Calculated properties

compound; symmetry; method; average distance d_avg from Li to the 4 nearest atoms [angstrom]; average distance d_avg from Na to the 4 nearest atoms [angstrom]
monoclinic NaLiSrBr4; #8; DFT (r2SCAN); 2.617; 2.848